Calculated properties

compound & symmetry & theory & magnetic moment [μB/atom] \\
\hline
SrPt4Si4 & I422 & r2SCAN & 0.0 \\
Ni$_{5}$Ge$_{3}$ & C2/c & r2SCAN & 0.0 \\
MgZr$_{16}$As$_{15}$ & Im$\bar{3}$m & r2SCAN & 0.0 \\
Hf$_{15}$RuGe$_{16}$ & Cm & PBEsol & 0.0 \\